- Ba2Hg(BO3)2 (Pbca), (102) surface: DFT (r2SCAN) (remark: may be polar) surface energy per unit area 0.53 J/m²
- Cd4Te3S (P3m1), (11-21) surface: DFT (r2SCAN) surface energy per unit area 0.32 J/m²
- (101) Zr<sub>4</sub>CN surface (I4<sub>1</sub>md, No. 109): DFT (r2SCAN) surface energy per unit area 2.05 J/m²
- (10-14) LiBeSb surface (R3m, No. 160): r²SCAN+rVV10 (remark: may be polar) surface energy per unit area 0.94 J/m²
- (10-1) Bi<sub>2</sub>O<sub>3</sub> surface (C2/c, No. 15): r²SCAN+rVV10 surface energy per unit area 0.36 J/m²
- (103) KBeAlAsP surface (Imm2, No. 44): r²SCAN+rVV10 (remark: may be polar) surface energy per unit area 0.61 J/m²
- Cu37Ga9Si6 (R3m), (10-11) surface: DFT (PBEsol) surface energy per unit area 1.53 J/m²
- (11-2) BeAl<sub>2</sub>Ta<sub>2</sub>O<sub>9</sub> surface (Cc, No. 9): DFT (r2SCAN) surface energy per unit area 1.29 J/m²
- In7Si2O8 (Fm-3m), (331) surface: DFT (PBEsol) (remark: perhaps lowered by a distortion) surface energy per unit area 0.22 J/m²
- (110) Li<sub>2</sub>MgCrRe<sub>2</sub>B<sub>6</sub>P<sub>12</sub> surface (Cmc2<sub>1</sub>, No. 36), non-spin-polarized: DFT (r2SCAN) surface energy per unit area 1.86 J/m²
- (011) Bi<sub>2</sub>As<sub>2</sub>O<sub>5</sub>S surface (P-1, No. 2): r²SCAN+D4 surface energy per unit area 0.39 J/m²
- 4H-Ge (P63/mmc), (21-30) surface: DFT (r2SCAN) surface energy per unit area 1.18 J/m²; vs lab value: Ge (Fd-3m): surface energy 1.06 J/m² ({111} implied)
- (10-17) BaMg<sub>4</sub>SnSb<sub>2</sub> surface (R-3m, No. 166): DFT (r2SCAN) surface energy per unit area 0.57 J/m²
- VTc4Si3 (I4/mcm), (321) surface: DFT (r2SCAN) surface energy per unit area 2.40 J/m²
- (001) Fe<sub>5</sub>IrB<sub>2</sub> surface (Amm2, No. 38): DFT (r2SCAN) surface energy per unit area 2.54 J/m²
- (100) Ca<sub>2</sub>Fe<sub>2</sub>N<sub>3</sub> surface (C2/m, No. 12): DFT (r2SCAN) surface energy per unit area 0.95 J/m²